Cu2Ba3NaSe3F3 (012) in Pmmn, orthorhombic by r²SCAN => surface energy per unit area 0.39 J/m²
Tc2Mo2C3 (10-13) in P63/mmc, hexagonal by GGA-PBEsol => surface energy per unit area 3.52 J/m²
HfGe8Si3Se24 (10-1) in P1, triclinic by r2SCAN+rVV10 (remark: may be polar) => surface energy per unit area 0.58 J/m²
Ta3C2 (10-12) in P-3m1, trigonal by r²SCAN => surface energy per unit area 2.22 J/m²
Ag2BaGeS4 (101) in I-42m, tetragonal by r2SCAN+rVV10 => surface energy per unit area 0.62 J/m²
In2CaAs2 (20-21) in P63/mmc, hexagonal by r2SCAN+rVV10 (remark: may be polar) => surface energy per unit area 0.88 J/m²
Ga2Ni7O10 (11-1) in P1, triclinic by r2SCAN+U => surface energy per unit area 1.28 J/m²
Ga2Pt3Si4 (01-11) in P-3m1, trigonal by r²SCAN => surface energy per unit area 1.01 J/m²
Ge2Si (001) in Pmma, orthorhombic by r²SCAN => surface energy per unit area 1.12 J/m²
perovskite TiGdO3 (010) by r²SCAN => surface energy per unit area 1.55 J/m²
ZnCa2LiN (110) in P4/mmm, tetragonal by r²SCAN => surface energy per unit area 0.47 J/m²
Li7Zn2P in R3m, (0001) surface by GGA-PBEsol => surface energy per unit area 0.54 J/m²
AsS3 (111) in I213, cubic by r2SCAN+rVV10 (remark: may be polar) => surface energy per unit area 0.42 J/m²
Al2Ac (110) in I41/amd, tetragonal by r²SCAN => surface energy per unit area 1.02 J/m²
Ba4P2S in Cc, (10-1) surface by r2SCAN+rVV10 (remark: may be polar) => surface energy per unit area 0.73 J/m²
Cd6Te5S (001) in P-421m, tetragonal by r2SCAN+rVV10 => surface energy per unit area 0.46 J/m²
BaSc2Te4 in Pnma, (001) surface by r²SCAN => surface energy per unit area 0.54 J/m²
VAg2LiS4 (112) in I-4, tetragonal by r2SCAN+rVV10 => surface energy per unit area 0.47 J/m²
apatite-type strontium chlorophosphate (10-12) by r²SCAN => surface energy per unit area 0.74 J/m²
Al3O3(PO4) in R3m, (10-11) surface by r²SCAN (remark: may be polar) => surface energy per unit area 2.01 J/m²
GaCa3O (100) in Pm-3m, cubic by GGA-PBEsol => surface energy per unit area 0.76 J/m²
SnHg2GeAs4 (100) in I-4, tetragonal by r2SCAN+rVV10 => surface energy per unit area 0.64 J/m²
chalcopyrite BeGeP2 (102) by r²SCAN => surface energy per unit area 1.18 J/m²
Ta3Hf5NaSb4S24 (0001) in P312, trigonal by r²SCAN => surface energy per unit area 0.05 J/m²